First-principles data

scalar-relativistic LDA gives a pair of neutral Be and Cr atoms in vacuum (lowest electronic state found, unrestricted calculation) (remark: unlike r2SCAN's) an excess of α over β electrons at an interatomic distance of 0.45 Å of 2, an excess of α over β electrons at an interatomic distance of 0.5 Å of 2, an excess of α over β electrons at an interatomic distance of 0.6 Å of 2, an excess of α over β electrons at an interatomic distance of 0.7 Å of 2, an excess of α over β electrons at an interatomic distance of 0.8 Å of 2 and an excess of α over β electrons at an interatomic distance of 0.9 Å of 2. HSE06 gives polar orthorhombic (Pca21) Hf0.5Zr0.5O2 with La on 6.25% of the cation sites and Ta on 6.25% of the cation sites (fully relaxed, one Hf14Zr14La2Ta2O64 special quasirandom structure (SQS), single-domain, x_1 along the long axis and x_3 along P, with P referenced to fluorite) (remark: not checked against measurements) a d33 piezoelectric coefficient of -2.0 pm/V, a d31 piezoelectric coefficient of -6.0 pm/V, a d32 piezoelectric coefficient of -1.4 pm/V, a d15 piezoelectric coefficient of -4.6 pm/V, a d24 piezoelectric coefficient of 6.7 pm/V and a thin-film piezoelectric coefficient d33,f along c, substrate-clamped of -3.99 pm/V. r2SCAN predicts that the Al_Cu-O_i pair in Cu in Fm-3m (supercell with 108 lattice sites) (remark: not checked against measurements) has a binding energy of the lowest-energy configuration found (positive = attractive) of 0.661 eV. r2SCAN+rVV10 gives RuO4 adsorbed on a full inhibitor layer of butyltrihydroxysilane (bound by Si(nBu)(OH)3 → SiC4H11O3* + H*; 2.8 per nm²), less one molecule per cell, on SiOCH model surface of methylated a-SiO2 (2.8 Si-CH3/nm², 1.4 OH/nm²) (cell footprint 1.45 nm²) (remark: one patch of a glass that a learned potential made; the slab may have a lower form) a minimum O(molecule)–H(inhibitor) distance of 2.18 Å, a Δz of the precursor's Ru from the undisturbed layer's top heavy atom, positive above it of -2.9 Å and a sum of the Bader net atomic charges over the adsorbed molecule of -0.08 e. r2SCAN-D4//ωB97X-D3(BJ) gives gaseous [ZnBr2]2 (name: zinc dibromide dimer) (remark: not checked against measurements) an adiabatic ionisation potential (AIP) of 9.92 eV, a vertical electron affinity of 0.79 eV, an AEA (anion rearranges) of 2.02 eV and a VDE of the rearranged anion of 3.55 eV. rev-vdW-DF2 gives CpH adsorbed on Al-terminated Al3Ta(110) (remark: this method missed its lab check on binding energies) an adsorption Gibbs free energy ΔG_ads(T, p) at T = 200 °C and p = 10 Pa, harmonic approximation of 0.40 eV, an adsorption Gibbs free energy ΔG_ads(T, p) at T = 300 °C and p = 10 Pa, harmonic approximation of 0.66 eV and an adsorption Gibbs free energy ΔG_ads(T, p) at T = 400 °C and p = 10 Pa, harmonic approximation of 0.93 eV. scalar-relativistic r2SCAN gives a pair of neutral Y and Cd atoms in vacuum (lowest-energy state found, μ > 0 for Cd(δ+) polarity) a permanent dipole moment (PDM) at R = 2.2 Å of -2.05 D, a permanent dipole moment (PDM) at R = 2.4 Å of -1.90 D, a permanent dipole moment (PDM) at R = 2.6 Å of -1.85 D, a permanent dipole moment (PDM) at R = 2.8 Å of -0.17 D and a permanent dipole moment (PDM) at R = 3 Å of -0.21 D. r2SCAN + SOC gives Ir3Hf5 in P63/mcm (r²SCAN geometry) a G/A (ballistic) across (0001) of 0.401 ×10¹⁵ S/m², a G/A (ballistic) across (10-10) of 0.212 ×10¹⁵ S/m², a G/A (ballistic) across (11-20) of 0.213 ×10¹⁵ S/m² and a G/A (ballistic) across (10-11) of 0.354 ×10¹⁵ S/m². transition-state theory on optB88-vdW//r2SCAN+rVV10 predicts that the reaction [C3H7O]* + Mo(CO)6 → [C3H7O]Mo(CO)5* + CO at a full inhibitor layer of isopropanol (bound by iPrOH + OH* → C3H7O* + H2O; 3.6 per nm²) on amorphous Al2O3 with 7.2 OH/nm² (1.11 nm² slab cell, gas phase at 10 Pa) (remark: not checked against measurements; one patch of a glass that a learned potential made; the slab has a lower form; with estimated vibrations) has an Arrhenius activation energy E_a with the adsorbed state as initial state, T = 250 °C of 1.68 eV, a lg(k/s⁻¹) for the reaction starting from the adsorbed state, 250 °C of -4.0, a log10 of the reverse rate constant in s⁻¹ at 250 °C of 11.2 and a log10 of the reaction probability per surface collision at 250 °C of -15.6. one-shot HSE06 on r2SCAN+rVV10 orbitals and geometries gives a substrate-free ZrO2 film with a thickness of 2 cation layers, cut parallel to the (111) plane of the polar Pca21 crystal (polar c axis, 46 Å² surface cell with 4 H2O adsorbed per face and 1 H⁺ moved from the P+ face to the P− face) (remark: not checked against measurements; some molecules are loosely bound and turn easily; sensitive to the arrangement of H) an ionisation energy minus that of the adsorbate-free film (taken from the bulk valence band edge, mean of both sides) of -1.39 eV. transition-state theory on optB88-vdW//r2SCAN+rVV10 predicts that the reaction O-H* + HfCp2Cl2 → O-Hf(C5H5)2Cl* + HCl (HfCp2Cl2 = dichlorobis(cyclopentadienyl)hafnium) on OH-terminated a-MoO3 (4.1 OH/nm²) as a model for molybdenum native oxide (1.46 nm² slab cell, gas phase at 10 Pa) (remark: r2SCAN+rVV10 missed its lab check on sticking probabilities; from a constrained structure, not a true saddle; one patch of a glass that a learned potential made; with estimated vibrations) has a log10 of the net rate per site in s⁻¹ at 150 °C, ignoring competing reactions of 4.1, a log10 of the net rate per site in s⁻¹ at 250 °C, ignoring competing reactions of 4.1, a log10 of the net rate per site in s⁻¹ at 350 °C, ignoring competing reactions of 4.0 and a log10 of the net rate per site in s⁻¹ at 450 °C, ignoring competing reactions of 4.0. PBEsol ΔSCF on r2SCAN+rVV10 geometries predicts that a surface Hf atom (bonded to 6 O, and to Cl of the adsorbate; 1.6 Å below the adsorbate-free surface's top heavy atom; one of 2 alike) beside the adsorbed product of the step O-H* + Si(nPr)Cl3 → O-Si(nPr)Cl2* + HCl on hydroxylated monoclinic HfO2(-111), with 2.3 terminal OH and 2.3 bridging OH per nm² (coverage 0.76 per nm²) (remark: its lab check passed, but had no case like this; the product may have lower forms; less sure for a transition metal in a compound) has a Hf 4f7/2 CLS relative to the substrate component of 0.20 eV. r2SCAN+rVV10//rev-vdW-DF2 gives conversion of the ring species cyclo[C(CH3)CH2CH2CHCHCH]* to cyclo[C(CH3)CH2CHCHCHCH]* with release of H* onto Mo(110) (remark: the same calculation in rev-vdW-DF2 missed its lab check) a forward activation barrier from the adsorbed reactant of 0.29 eV and an apparent activation energy relative to the gas-phase reactant of -2.65 eV. PBEsol (partly with r2SCAN force constants) + T-matrix and Boltzmann transport predicts that I on C's site in 4H-SiC in P63mc (4H polytype, hexagonal (h) C site, charge +3, no free-carrier scattering, averaged over directions) (remark: the same calculation in r2SCAN missed its lab check on dopants that give free carriers; the defect's scattering is probably a little low; rough, as it's largely extrapolated to long waves; from a small supercell, whose images affect the defect strongly) has a lattice thermal conductivity at 300 K for a defect concentration of 1 × 10²¹ cm⁻³ of 40.9 W/(m·K). LC-ωPBE-D3(BJ)/SMD//B3LYP-D4 with no outer waters gives the aqueous conversion of [Cu(C4H4O6)(H2O)2]⁻ (roughly seesaw, singlet, ligand bound by 2 alcohol OH, protonated at coordinated alcohol O ×2) to [Cu(C4H4O6)(H2O)]⁻ (T-shaped, singlet, ligand bound by 1 alcohol OH and 1 carboxyl O, protonated at alcohol O and coordinated alcohol O) (balanced by liquid water; ligand, in any protonation state: L-tartrate) (remark: not checked against measurements) a standard-state Gibbs free energy change (25 °C) of -11.7 kJ mol⁻¹. optB88-vdW//rev-vdW-DF2 predicts that the reaction Hf(N(CH3)2)2(NH3)* → Hf(N(CH3)2)(NH3)* + N(CH3)2* on Hf/N-terminated HfN(100) (remark: this method puts whole depositions too far uphill; the program warned about an electronic state) has a reaction energy at infinite separation of the adsorbed species of 1.13 eV. r2SCAN gives cleavage along the (110) plane of PbS in Fm-3m (cleaved between atomic layers 2.11 Å apart, each surface terminated by both Pb and S) (remark: on a k-mesh that may miss the band edges) a calculated energy gap E_g with the separation across the cleavage plane rigidly increased by 0.15 Å of 0.73 eV, a calculated energy gap E_g with the separation across the cleavage plane rigidly increased by 0.3 Å of 0.74 eV, a calculated energy gap E_g with the separation across the cleavage plane rigidly increased by 0.45 Å of 0.74 eV, a calculated energy gap E_g with the separation across the cleavage plane rigidly increased by 0.6 Å of 0.74 eV, a calculated energy gap E_g with the separation across the cleavage plane rigidly increased by 0.64 Å of 0.74 eV and a calculated energy gap E_g with the separation across the cleavage plane rigidly increased by 0.8 Å of 0.74 eV. PBEsol on HSE06 geometries gives the model's only O atom bonded to three Zn and one Ga in the amorphous InGaZnO4 in a stack of amorphous SiO2 on amorphous InGaZnO4 (model 2) (remark: atoms' shifts narrowly missed their lab check; one small model of the interface) an initial-state O 1s core-level shift relative to the mean line inside amorphous InGaZnO4 of -0.24 eV. r2SCAN+rVV10//PBE0-D3(BJ) gives the gas-phase reaction Al(N(CH3)2)2(CH3) → Al(N(CH3)2)2 + CH3 (remark: not checked against measurements) a reaction enthalpy at 298 K of 324.7 kJ mol⁻¹. r2SCAN+rVV10 gives initially bare RuAl(110), after adsorbing 12.0 I per nm² (1.00 nm² cell) (remark: a rebuilt layer, which a real surface needn't reach; r2SCAN+rVV10's magnetism here may be an artefact) a ⟨q_Bader⟩ before modification, surface Al sites taking up 1 added I of 1.72 e, a ⟨q_Bader⟩ after modification, surface Al coordinated by 1 added I of 1.98 e, a mean d(Al–Ru) of intact back bonds, pre-modification, surface Al receiving 1 added I of 2.573 Å and a ⟨d(Al–Ru)⟩ of the intact back bonds after modification for surface Al bonded to 1 of the added I atoms of 2.535 Å. PBEsol on rescaled r2SCAN geometries gives an unsupported 2.97-nm-thick nanosheet with (101) faces, made of WSi2 in I4/mmm (slab of 30 atomic planes cleaved to leave Si 0.99 Å above the underlying W plane on each face, conduction along [010] at 300 K) (remark: not checked against measurements) a ballistic conductance per unit width at E − E_F = -0.2 eV of 14.6 G₀/nm, a ballistic conductance per unit width at E − E_F = -0.1 eV of 12.2 G₀/nm, a ballistic conductance per unit width at E − E_F = +0.1 eV of 9.02 G₀/nm and a ballistic conductance per unit width at E − E_F = +0.2 eV of 7.83 G₀/nm. ωB97M-V//ωB97X-D3(BJ) gives the gas-phase dissociative electron attachment e⁻ + Co(CO)(NO)(SMe2) → Co(CO)(SMe2) + NO⁻ (remark: not checked against measurements; spin-contaminated) a thermodynamic threshold (T = 0 K) of 1.59 eV. PBEsol (partly with r2SCAN force constants) + T-matrix and Boltzmann transport predicts that vanadium at the indium position in zinc-blende InP in F-43m (charge-neutral, N↑ − N↓ = 2) (remark: the same calculation in r2SCAN missed its lab check; leaves out scattering by the defect's spin or reorientation) has a k_L (300 K, defect conc. 1e17 cm⁻³) of 51.1 W/(m·K), a 300 K lattice thermal conductivity at a defect density of 1E18 cm-3 of 50.4 W/(m·K), a 300 K lattice thermal conductivity at a defect density of 1E19 cm-3 of 45.1 W/(m·K), a phononic thermal conductivity at 300 K with 1 × 10²⁰ defects per cubic centimeter of 27.0 W/(m·K) and a lattice thermal conductivity at 300 K for a defect concentration of 1 × 10²¹ cm⁻³ of 11.7 W/(m·K). HSE06 gives C on Te's site in free-standing monolayer GaTe (remark: not checked against measurements) a formation energy when neutral (from graphite and solid Te) of 4.21 eV. r2SCAN gives an H atom (neighbours In at 1.80 Å (which has 4 O); nearest O at 2.53 and 2.65 Å) at interstitial H (charge -1; as H on metal; nearest metals In at 1.8 Å, In at 2.7 Å, In at 2.7 Å, In at 3.1 Å and In at 3.1 Å) in amorphous oxide with a metal composition of In:Ga:Zn = 10:1:1 (remark: such values missed their lab check, which had only other elements; a learned potential made the glass; usually not the lowest form at this charge) a ²H quadrupole coupling constant C_Q of 0.049 MHz and an EFG asymmetry parameter η of 0.05. scalar-relativistic r2SCAN gives a pair of neutral Mg and Ru atoms in vacuum (lowest electronic state identified) an E(next) − E(lowest) for the electron configurations found at R = 0.8 Å of 0.13 eV, an E(next) − E(lowest) for the electron configurations found at R = 1.3 Å of 0.23 eV, an E(next) − E(lowest) for the electron configurations found at R = 1.4 Å of 0.70 eV, an E(next) − E(lowest) for the electron configurations found at R = 1.6 Å of 0.80 eV, an E(next) − E(lowest) for the electron configurations found at R = 1.8 Å of 0.37 eV and an E(next) − E(lowest) for the electron configurations found at R = 2 Å of 0.20 eV. ωB97X-D3(BJ) predicts that gas-phase ligand exchange between Ir(CH2CHCH2)(CO)3 and Al(CH3)3 to form Ir(CH3)(CO)3 and Al(CH2CHCH2)(CH3)2 has a new Ir–C bond length in the first product of 2.14 Å, a MBO of the newly formed Ir–C bond in product 1 of 0.82, a Hirshfeld partial charge on the Ir atom of the first product of -0.03 e, an Al-C bond length in the second product (bond formed by the reaction) of 2.00 Å, a Mayer bond order of the second product's new aluminum–carbon bond of 1.48 and a Hirshfeld charge at the Al center of the second product of 0.49 e. HSE06 gives wz-AlN with a cation-site Sc concentration of 41.7% (zero stress, one Al28Sc20N48 special quasirandom structure (SQS)) a piezoelectrically stiffened longitudinal sound velocity along the c axis of 8.31 km s⁻¹. r2SCAN-D4/SMD//B3LYP-D4 gives the cleavage of the Si–O bond by aqueous HF2⁻ in the SiF3-OSi(OSiH3)3 cluster model of SiO2 (explicit solvation by 3 further H2O, 1 mol dm⁻³ etchant, by an associative mechanism) (remark: this method missed its lab check; rough, as its top isn't a saddle) a largest free energy barrier at 25 °C measured from the reactants or any preceding minimum of 20.9 kJ mol⁻¹ and a per-bond log10 TST rate (rate in s⁻¹) for 1 M etchant at T = 25 °C of 9.1. HSE06 predicts that an O vacancy in amorphous In-Ga-Zn oxide (In:Ga:Zn = 5:1:6) (mean over sites, Fermi level at the conduction band minimum, against ½O2) (remark: a learned potential made the glass; not checked against measurements; some of its traps are shallow in r2SCAN, and may ionise in a larger cell) has a formation energy at charge 0 of 3.18 eV. PBEsol gives the Nb adatom on the Si-terminated C40 NbSi2(10-11) surface (lowest-energy displacement pattern found for the top atoms in the termination's own unit cell) (remark: the same calculation in r2SCAN missed its lab check on pure metals' adatoms; its lowest form is Nb on Si's site plus Si adatom; a lower path may exist; this form of the face wouldn't be stable in equilibrium) a transition-state energy above the lowest-lying metastable state on the migration path across [010] of 1.69 eV. rev-vdW-DF2//r2SCAN+rVV10 gives the reaction SiHCl3(g) → SiCl3* + H* (dissociative adsorption) at the two atoms of the upper terrace's last dimer (bare Si and bare Si) on clean Si(001)-2×1 with rebonded SB steps (4.73 nm² cell) (remark: r2SCAN+rVV10 missed its lab check on barriers; the steps were kept buckled, though a level form with spins is lower in some methods) a surface reaction barrier from the adsorbed reactant, E_act of 0.49 eV, an apparent barrier referenced to separated reactants of 0.04 eV, a reverse barrier of 2.20 eV and an overall activation energy, largest rise from any state to a later one of 0.49 eV.